monoclinic hafnium(IV) oxide, defect pair of a H interstitial and W incorporated on the Hf sublattice, charge -1, spin 1, about C1 symmetry, nucleus: Hf with 7 O at 2.03 to 2.27 Å, 3.3 Å from the atom with the most spin by DD-PBE0 on HSE06 geometries (remark: hardly checked against measurements for such a metal; the isotropic part lacks core polarization) → A<sub>iso</sub>(¹⁷⁷Hf) 12.5 MHz, axial part (A∥ − A<sub>iso</sub>)/2 of the ¹⁷⁷Hf hyperfine tensor 0.36 MHz